1. ordered Hf1.5Zr1.5Al3C5 in P3m1, at 2.5 GPa: DFT-PBE electronic density of states near the Fermi level (within about 0.4 eV) 0.089 states/eV per atom
2. CdFeSSe in Cm: DFT-PBEsol electronic density of states near the Fermi level (within about 0.4 eV) 0.759 states/eV per atom, max. atomic spin moment m_s 2.999 Bohr magnetons
3. V2CN in P-3m1, no spin: DFT-r2SCAN electronic density of states near the Fermi level (within about 0.4 eV) 0.673 states/eV per atom
4. Co-Ni compound CoNi in Fd-3m: DFT (LDA) electronic density of states near the Fermi level (within about 0.4 eV) 1.250 states/eV per atom, spin polarization near E_F -57.42 %, max. atomic spin moment m_s 1.589 Bohr magnetons [lab value: CoNi (Fm-3m): ordered moment = 1.8 μB (for Co, neutron diffraction)]
5. Sr2Hg2CTe in P-6: DFT-PBE electronic density of states near the Fermi level (within about 0.4 eV) 0.284 states/eV per atom
6. Ta3WSi2 (tantalum tungsten silicide) in C2: DFT (LDA) electronic density of states near the Fermi level (within about 0.4 eV) 0.639 states/eV per atom
7. Sc7Cl10 (scandium chloride) in C2/m, -1.5% biaxial strain in the (001) plane: DFT (LDA) electronic density of states near the Fermi level (within about 0.4 eV) 0.589 states/eV per atom
8. SnCO4 in P4/nbm: DFT-PBE electronic density of states near the Fermi level (within about 0.4 eV) 0.103 states/eV per atom
9. VSnSe4 (vanadium tin selenide) in P2/m, -3% uniaxial strain along [010]: PBE+rVV10L electronic density of states near the Fermi level (within about 0.4 eV) 0.543 states/eV per atom, max. atomic spin moment m_s 1.024 Bohr magnetons
10. WMoTe4 in P21/m: PBE+D3(BJ) (remark: doubtful: the average over energy may be far from the value at the Fermi level itself, and can even change the other way) electronic density of states near the Fermi level (within about 0.4 eV) 0.339 states/eV per atom
11. TaWO4 in Pmmm: DFT-r2SCAN (remark: doubtful: the average over energy may be far from the value at the Fermi level itself, and can even change the other way) electronic density of states near the Fermi level (within about 0.4 eV) 0.366 states/eV per atom
12. rocksalt AlAs in Fm-3m: WC electronic density of states near the Fermi level (within about 0.4 eV) 0.374 states/eV per atom
13. Zr2VN3 in C2/m, +1% biaxial strain in the (001) plane: DFT-PBEsol electronic density of states near the Fermi level (within about 0.4 eV) 0.458 states/eV per atom, max. atomic spin moment m_s 1.429 Bohr magnetons, energy relative to the unstrained structure 3.692 meV atom⁻¹, average in-plane stress (tensile positive) 5.576 GPa
14. Mo3ReS8 in Imm2, +1% biaxial strain in the (010) plane: rev-vdW-DF2 electronic density of states near the Fermi level (within about 0.4 eV) 0.288 states/eV per atom, energy relative to the unstrained structure 2.157 meV atom⁻¹, average in-plane stress (tensile positive) 2.080 GPa
15. ZrNb5N6 (zirconium niobium nitride) in Cmmm, at 3 GPa: DFT-r2SCAN electronic density of states near the Fermi level (within about 0.4 eV) 0.426 states/eV per atom
16. Cu8ZnCdO10 in R-3m: DFT-PBE electronic density of states near the Fermi level (within about 0.4 eV) 0.706 states/eV per atom